Simulation summary

Crystal, Case, Functional, Remark, Result
a-InGaZnO4 at a low density of 4.75 g/cm³, "O atom (of a hydroxyl; neighbours Zn at 2.03 Å (which has 4 O), Zn at 2.09 Å (4 O), In at 2.15 Å (5 O); H at 0.980 Å; 0.98 Å from the defect) at interstitial H (charge +1; as a hydroxyl; nearest metals Zn at 2.4 Å, In at 2.5 Å, Zn at 2.8 Å, Zn at 2.9 Å and Ga at 3.2 Å), 1 eV broadening, energy scale calibrated to ZnO's measured peak", LAK with a full core hole on r2SCAN geometries, such values missed their lab check; a learned potential made the glass; includes a lasting rearrangement of the glass, onset of the O K-edge absorption (where the cross-section reaches 0.25 Mb) 533.57 eV; centroid of the O K-edge absorption (over 528 to 548 eV) 539.58 eV; peak energy of the O K-edge absorption (1st of 2 peaks) 535.5 eV; peak energy of the O K-edge absorption (2nd of 2 peaks) 538.4 eV
gas-phase abstraction Ru(C6H6)(chd) + CH3 → Ru(cyclo[CH2CHCHCHCHCH])(C6H6) + CH4, "chd: 1,3-cyclohexadiene", transition-state theory with Eckart tunneling on ωB97M-V//ωB97X-D3(BJ), not checked against measurements, "log10 of the reaction probability per collision (100 °C, high-pressure limit) -8.9; log10 of the reaction probability per collision (200 °C, high-pressure limit) -8.1; log10 of the reaction probability per collision (300 °C, high-pressure limit) -7.5; log10 of the reaction probability per collision (400 °C, high-pressure limit) -7.0"